Simulation summary

- freestanding (010)-oriented Hf₀.₅Zr₀.₅O₂ thin film 8 cation layers thick, cut from the ferroelectric orthorhombic Pca2_1 phase, polar axis c, Hf and Zr in alternate planes, in-plane lattice relaxed, with areas as cut, bare: r²SCAN on r²SCAN+rVV10 geometries (remark: not checked against measurements) surface energy (mean of both faces) 1.95 J/m2, energy relative to the bulk monoclinic (P21/c) phase 457.7 meV per cation, energy of the crystal that it was cut from relative to the bulk monoclinic (P21/c) phase 54.6 meV per cation, magnitude of the difference between its faces' vacuum levels 0.00 eV
- t-ZrO₂ (112) slab in vacuum (P42/nmc, 8 cation layers), indexed on a 3.6 × 3.6 × 5.2 Å cell, with 3 HF taken up on each face per 37 Å² cell: r²SCAN+rVV10 (remark: not checked against measurements; it may have no barrier to the lower form; only metastable) surface energy (mean of both faces, relative to the crystal and free HF at 0 K) -0.95 J/m2, energy relative to the bulk monoclinic (P21/c) phase and free HF at 0 K -213.8 meV per cation, energy change from the bare film (per HF taken up, negative if favorable) -2.226 eV, energy above the lowest structure found for this film 32 meV per cation
- isolated slab with 6 metal-atom layers built from bulk non-polar Pbcn HfO₂ in the (001) orientation, indexed on a 4.9 × 5.7 × 5.2 Å cell, bare: PBEsol on r²SCAN+rVV10 geometries (remark: not checked against measurements) surface energy (mean of both faces) 1.67 J/m2, energy relative to the bulk monoclinic (P21/c) phase 618.0 meV per cation, energy of the crystal that it was cut from relative to the bulk monoclinic (P21/c) phase 133.1 meV per cation, magnitude of the difference between its faces' vacuum levels 0.00 eV
- freestanding (0001)-oriented α-Ga₂O₃ (corundum structure, R-3c) film 4 cation layers thick, indexed on a 5.0 × 5.0 × 13.4 Å cell, bare: HSE06 on r²SCAN+rVV10 geometries (remark: not checked against measurements) surface energy (mean of both faces) 1.07 J/m2, energy relative to the bulk β (C2/m) phase 432.3 meV per cation, energy of the crystal that it was cut from relative to the bulk β (C2/m) phase 73.3 meV per cation, magnitude of the difference between its faces' vacuum levels 0.00 eV
- unsupported 10-cation-layer slab model of the rutile (P42/mnm) TiO₂ (001) surface, 2×2 cell, with 12 H2O taken up on each face per 84 Å² cell: PBEsol on r²SCAN+rVV10 geometries (remark: the same calculation in r2SCAN+rVV10 missed its lab check) surface energy (mean of both faces, relative to the crystal and free H2O at 0 K) -0.93 J/m2, energy change from the bare film (per H2O taken up, negative if favorable) -0.980 eV
- IrAl [Pm-3m], (210) surface, outer planes as cut: Ir/Al/Ir/Al at depths of 0.0/0.7/1.3/2.0 Å: RPBE//rev-vdW-DF2 (remark: not checked against measurements) surface energy (at mid-range chemical potentials) 2.34 J/m2
- molybdenum [Im-3m], (322) face, unreconstructed, vicinal to (211): r²SCAN+rVV10 on rescaled PBEsol geometries (remark: not checked against measurements) surface energy 3.60 J/m2; vs experiment: Mo (bcc, Im-3m): mean surface energy = 2.2 J/m²
- a free-standing (10-10) film of 6 cation layers cut from wurtzite (P63mc) GaN, 2×1 cell, with 3 HF taken up on each face per 33 Å² cell: one-shot HSE06 on r²SCAN+rVV10 orbitals and geometries (remark: not checked against measurements) surface energy (mean of both faces, relative to the crystal and free HF at 0 K) -0.94 J/m2, energy relative to the bulk wurtzite (P63mc) phase and free HF at 0 K -161.4 meV per cation, energy change from the bare film (per HF taken up, negative if favorable) -1.877 eV